Computed values

[HISS] V_O near the a-Al2O3/a-InGa3Zn2O8 interface, 0.4 Å into the amorphous Al2O3 from interface 2, total charge +2, reaction: H in the O vacancy + H on a nearby anion → the vacancy + H2 (remark: one path at one site in one model; the H2 is bound to the site; an end point may not be fully relaxed; the end is hardly a minimum; more than one step, with one saddle converged; not checked against measurements): reverse barrier = 0.01 eV
[r2SCAN ΔSCF] Ru(0001)/amorphous SiO2/Ru(0001) with an excess of 1.1 O atoms nm⁻², O atom (bonded to 1 Si at 1.61 Å and 1 Ru at 1.99 Å with an angle of 121°; 2.0 Å into the amorphous SiO2 from the electrode's outer plane) in a stack (remark: atoms' shifts narrowly missed their lab check; one small model of the interface; the shift's zero is unsure by a few tenths of an eV): O 1s core-level shift with respect to the mean binding energy in a-SiO2 3–5.5 Å from the metal = -2.70 eV
[ωB97M-V//ωB97X-D3(BJ)] gaseous Ru(CO)2(PMe3), name: dicarbonyl(trimethylphosphine)ruthenium: Ru 4d character of the excess-electron orbital in the relaxed anion = 37 %, C 2p character of the excess-electron orbital in the relaxed anion = 21 %, P 3p character of the excess-electron orbital in the relaxed anion = 9 %, Ru 5s character of the excess-electron orbital in the relaxed anion = 9 %, O 2p character of the excess-electron orbital in the relaxed anion = 8 %, P 3s character of the excess-electron orbital in the relaxed anion = 5 %
[r2SCAN meta-GGA] interstitial H in amorphous InGaZnO4 of low density (5.53 g/cm³), charge +1, as a hydroxyl whose O is bonded to Ga at 1.88 Å, Zn at 2.09 Å, Zn at 2.12 Å, with the next O 2.21 Å from H (remark: a learned potential made the glass; this method's wavenumbers just missed their lab check): harmonic vibrational frequency of the O-H stretch = 3558 cm-1, O–H bond distance = 0.976 Å
[r2SCAN ΔSCF on HSE06+D3(BJ) geometries] a-HfO2 on monolayer MoS2, Hf atom (bonded to 6 O at 2.02 to 2.46 Å; 2.1 Å from the defect's centre; 2.0 Å into the amorphous HfO2 from the interface) at an O dangling bond (backed by one Hf) (charge -1; 2.0 Å into the amorphous HfO2 from the interface) in a stack (remark: atoms' shifts narrowly missed their lab check; one small model of the interface; the frozen core made Hf's shifts 21% too large in test molecules): Hf 4f core-level shift relative to the same atom in the defect-free structure = -0.19 eV
[HSE06 hybrid DFT] hafnon (HfSiO4), V_O-H_i pair, charge 0, spin 1/2, about Cs symmetry, nucleus: O with 1 Si at 1.62 Å and 2 Hf at 2.10 to 2.25 Å, 5.74 Å from the atom with the most spin (remark: this charge is never the stable one): p-orbital spin population in the atom's PAW sphere = 0.003 electrons
[HSE06 hybrid DFT] an O vacancy with added S near the interface of amorphous SiO2 on amorphous InGaZnO4, 0.8 Å into the amorphous InGaZnO4 from interface 1 (remark: one site in one model; the glass itself may hold the carrier; this method missed its lab check): thermodynamic transition level ε(+2/0) relative to the valence band maximum of amorphous InGaZnO4 = 1.81 eV
[HSE06-D3//r2SCAN+rVV10] ZrCl4 adsorbed on amorphous SiO2 with 2.1 OSiMe3 and 2.1 OH per nm², coverage 0.69 per nm², intact (remark: not checked against measurements; distant slab atoms move, so it may depend on the cell's size; one small patch, and a learned potential made the glass; the surface is metastable, as it has a lower form): ΔE_ads (negative means binding) = -1.52 eV
[RPBE//rev-vdW-DF2] the reaction CHC* → C2* + H* on Si-terminated PtSi(011) (axes b < a < c): Ea from the adsorbed reactant = 2.19 eV
[ωB97X-D3(BJ)] gaseous GaH2(NEtMe), name: (ethylmethylamido)dihydridogallium: vibrational zero-point energy = 3.402 eV
[r2SCAN-D4//ωB97X-D3(BJ)] gas-phase dissociation Cu(acac)(NCMe) → Cu(acac) + MeCN, NCMe: acetonitrile, acac: acetylacetonato (remark: not checked against measurements): 0 K bond dissociation energy = 1.48 eV
[r2SCAN meta-GGA] cubic Al in Fm-3m, No. 225, freestanding 1.15-nm-thick (111)-oriented thin film, 5 atomic layers, with 7.3 O atoms/nm² adsorbed in an ordered layer on the top face (remark: not checked against measurements): oxygen adsorption energy ΔE_ads per adatom (referenced to ½ O2, negative if favorable, without zero-point correction) = -4.82 eV
[PBEsol on r2SCAN geometries] hexagonal ZnO in P6_3mc, No. 186, interstitial hydrogen at an IDB*-type inversion domain boundary on the (10-10) plane, charge +1 (remark: not checked against measurements): minimum segregation energy over the fault sites (E_seg < 0 when bound) = -0.349 eV
[rev-vdW-DF2] H-terminated Si(110) (apart from the reaction site), band of the antisymmetric deformation of SiH3 bonded to Si (2 modes per cell) at the reacting site after the step Si2H6(g) → Si2H5* + H* (at two bonded surface atoms (bare Ge and bare Ge)), 1.3 nm² cell (remark: not checked against measurements; the product may have lower forms): out-of-plane IR intensity per cell = 50 km/mol
[LDA on r2SCAN geometries] CaF2 in Fm-3m, slip by 1/2[1-10] on (110), between atomic planes 1.92 Å apart (remark: not checked against measurements): unstable SFE with both in-plane and out-of-plane relaxation = 1550 mJ/m²
[r2SCAN+rVV10] a-Si3N4 with NH2 and NH surface densities of 4.3 and 4.3 nm⁻², band of the bend of NH bonded to two Si (the 2nd highest in wavenumber of 3 such; 3 modes per cell), 1.2 nm² cell (remark: such values missed their lab check in r2SCAN+rVV10; one small patch, and a learned potential made the glass): intensity-weighted mean harmonic frequency = 1106 cm-1, ω_harm (D in place of H) = 966 cm-1
[B3LYP-D4/C-PCM] Si–N hydrolysis of SiH(NH2)2-NHSiH3 (H-rich nitride/polysilazane cluster model) in pure water, 3 further explicit waters, in pure water, associative path (remark: this method missed its lab check; ωB97M-V's Si-N barriers are far below those from measured etch rates): G(top) − G(bottom) at 25 °C for the two points that set the ωB97M-V barrier = 69.8 kJ/mol
[optB86b-vdW] R-type MoS2 homobilayer switching from AbA BcB to AbA CaC stacking by interlayer sliding, under a vertical pressure of 2 GPa, sites lettered from the bottom, anions in capitals (remark: not checked against measurements; sensitive to the choice of valence shells): FK-model line energy of a shear stacking boundary = 1.246 eV/nm, Frenkel-Kontorova tensile soliton energy = 2.013 eV/nm, tensile domain wall thickness in the FK model = 4.78 nm
[DD-r2SCAN] zinc-blende Si0.5Ge0.5, V_Si-F_i pair, an ordered alloy, net spin 2 μB at charge -1 and 1 μB at charge -2 (remark: the same atoms are lower as another defect; the spin is unsure; from an extrapolated curve; such barriers missed their lab check, and real ones can be far lower): Eb,p (classical, CC diagram, q = -2 before capture) = 1.53 eV
[HSE06 on r2SCAN+rVV10 geometries] Pca2_1 Hf0.5Zr0.5O2:(Al,Y) with 3.12% Al and 3.12% Y on the cation sublattice and 1.56% charge-compensating V_O on the O sublattice, stress-free, one quasi-random Hf15Zr15AlYO63 cell, lowest unconstrained path found for polarization reversal in 32 formula units (remark: not checked against measurements): ferroelectric switching barrier = 28.1 meV per formula unit
[HSE06-D3(BJ)//r2SCAN+rVV10] SnO2 (bulk) in P42/mnm, etch reaction SnO2(s) + 4 Hacac(g) → Sn(acac)4(g) + 2 H2O(g) (remark: only r2SCAN+rVV10 has a lab check's verdict): energy change of the overall reaction per etched atom = 1.51 eV
[PBE0-D3(BJ)/SMD//B3LYP-D4 with 12 explicit outer waters] aqueous equilibrium [VOF(OH)2] + HF + H2O ⇌ [VOF2(OH)(H2O)2] (remark: not checked against measurements, and ωB97M-V/SMD's mean absolute error on binding constants is 1.8 log units; a species often fell apart among outer waters; a species may have a lower form): log_10 K (25 °C) = -3.5
[r2SCAN+rVV10] freestanding (001)-oriented monoclinic ZrO2 (P21/c) thin film with a thickness of 6 cation layers, with 1 NH3 taken up on each face per 27 Å² cell (remark: not checked against measurements; rough): energy of an S = 1 state with respect to the S = 0 state = 4.3 eV
[ωB97M(2)//PBE0-D3(BJ)] gas-phase reaction Al(CH3CH(CH2)CH3)2(N(CH3)2) → Al(CH3CH(CH2)CH3)(N(CH3)2)(CH3) + CH3CHCH2 (remark: not checked against measurements): molar enthalpy of reaction at 298 K = 80.8 kJ/mol
[ωB97M-V//PBE0-D3(BJ)] the gas-phase reaction BHCl2 → BHCl + Cl (remark: not checked against measurements): bond strength as the dissociation enthalpy at T = 298 K = 517.1 kJ/mol, G(products) − G(reactants) at 298 K and 1 bar = 476 kJ/mol, G(products) − G(reactants) at 500 K and 1 bar = 448 kJ/mol, G(products) − G(reactants) at 700 K and 1 bar = 420 kJ/mol
[non-spin-polarized r2SCAN+rVV10//rev-vdW-DF2] SiH2I(ads) → SiH2(ads) + I(ads) on the Cu(111) surface (remark: the same calculation in rev-vdW-DF2 missed its lab check; these minima needn't be the lowest): ETS − E_min, with min the local minimum just before the transition state = -0.031 eV, reverse activation barrier from the local minimum immediately after the transition state = 0.199 eV
[rev-vdW-DF2] dissociation of adsorbed AlHI into adsorbed AlI and an adsorbed H atom on Al-terminated γ-TiAl(110) (remark: this method puts whole depositions too far uphill): reaction energy for separately adsorbed reactants and products = -0.51 eV
[detailed balance with unit sticking on rev-vdW-DF2] AlH3(ads) on Al3Ta(110) with Al termination (remark: this method missed its lab check on binding energies): log10 of the desorption rate constant in s⁻¹ at 200 °C = -5.3, log10 of the desorption rate constant in s⁻¹ at 300 °C = -1.5, log10 of the desorption rate constant in s⁻¹ at 400 °C = 1.1
[ωB97X-D3(BJ)] gas-phase silylation Rh(C2H4)2(acac) + Si2H6 → Rh(C2H4)2(SiH3) + SiH3OC(CH3)(CHC(CH3)(O)), acac: acetylacetonate: length of the reacting Rh–O bond in the first reactant = 2.05 Å, MBO(Rh–O) for the reacting bond in the first reactant = 0.72, q_Hirshfeld(Rh) in the first reactant = 0.36 e, interatomic distance of the second reactant's Si–Si bond involved in the reaction = 2.33 Å, MBO of the reacting Si–Si bond in reactant 2 = 0.95, Hirshfeld partial charge on Si at the reaction site of the second reactant = 0.2 e
[GGA-PBEsol] 180° domain wall of (010) orientation in HfO2 in its polar orthorhombic Pca2_1 structure, with the tetragonal pattern kept and the polar layers shifted by half a cell, strained across the polar axis by 0% along a and +1.5% along b (remark: not checked against measurements): γDW = 343.2 mJ/m², Em of the whole wall for one step, with O retained in its cation tetrahedron = 65.0 mJ/m², cross-wall polarization change (O staying in its cation tetrahedron) = 104.4 μC/cm2
[scalar-relativistic CCSD(T)] isolated neutral Rb–Pb atom pair, lowest electronic state found, relative to the separate atoms (remark: not checked against measurements; lacks spin-orbit coupling, which matters here): interaction energy at a separation of 1.8 Å = 15.13 eV, interaction energy at a separation of 2 Å = 7.735 eV, interaction energy at a separation of 2.2 Å = 3.912 eV, interaction energy at a separation of 2.4 Å = 1.720 eV, interaction energy at a separation of 2.6 Å = 0.289 eV, interaction energy at a separation of 2.8 Å = -0.525 eV
[binary-encounter-Bethe (BEB) theory on Hartree-Fock orbitals with an ωB97M-V threshold] gaseous InCl2, name: indium dichloride (remark: not checked against measurements): total electron ionization (EI) cross-section maximum = 10.1 Å², position of the maximum in the electron ionisation cross-section = 71 eV